r2SCAN on HSE06 geometries run on m-HfO2, (F_O–La_Hf) defect complex, charge -1, spin 1/2, on the O site with 3 Hf at a mean 2.08 Å, about C1 symmetry, nucleus: O with 4 Hf at 2.12 to 2.29 Å, 2.12 Å from the atom with the most spin (remark: this charge is never the stable one; in a test radical the isotropic part was over 25% off the all-electron value) finished: ¹⁷O isotropic hyperfine coupling constant = -9.40 MHz, ¹⁷O anisotropic HFCC A_aniso (A∥ = A_iso + 2A_aniso) = -7.01 MHz
PBEsol on HSE06 geometries run on monoclinic ZrO2 (P21/c), point defect W_Zr, charge -1, spin 3/2, about C1 symmetry, nucleus: O with 3 Zr at 2.09 to 2.16 Å, 2.76 Å from the atom with the most spin finished: ¹⁷O isotropic hyperfine coupling constant = -12.8 MHz, ¹⁷O anisotropic HFCC A_aniso (A∥ = A_iso + 2A_aniso) = -1.48 MHz, ¹⁷O quadrupolar coupling constant CQ = 1.12 MHz, local spin population from Voronoi analysis = 0.057 electrons
HSE06 run on HfZrO4 (Pc), (C_O–Y_Hf) defect complex, polar orthorhombic phase, Hf and Zr in alternate (001) planes, charge 0, spin 1/2, on the O site with 2 Hf and 2 Zr at a mean 2.19 Å, about C1 symmetry, nucleus: O with 2 Zr at 1.99 to 2.15 Å and 1 Y at 2.25 Å, 2.62 Å from the atom with the most spin (remark: this charge is never the stable one) finished: ¹⁷O isotropic hyperfine coupling constant = -17.3 MHz, ¹⁷O anisotropic HFCC A_aniso (A∥ = A_iso + 2A_aniso) = -5.23 MHz, local spin population from Voronoi analysis = 0.036 electrons, s-orbital spin population in the atom's PAW sphere = 0.002 electrons, p-orbital spin population in the atom's PAW sphere = 0.024 electrons
DD-PBE0 on HSE06 geometries run on sapphire (Al2O3), (Ga_Al–V_Al) defect complex, charge 0, spin 3/2, about C1 symmetry, nucleus: O with 3 Al at 1.87 to 1.94 Å, 3.23 Å from the atom with the most spin (remark: a state with opposed spins is lower; the ground state is unsure) finished: ¹⁷O isotropic hyperfine coupling constant = -18.2 MHz, ¹⁷O anisotropic HFCC A_aniso (A∥ = A_iso + 2A_aniso) = -42.3 MHz, ¹⁷O quadrupolar coupling constant CQ = -13.9 MHz, local spin population from Voronoi analysis = 0.819 electrons